Computed values

Compound, System, Theory, Net spin moment [μB]
isolated Se atom on a suspended pristine bilayer of hexagonal SiO₂, at the saddle point for passage through the sheet, RPBE-D3(0) on r²SCAN+rVV10 geometries, 2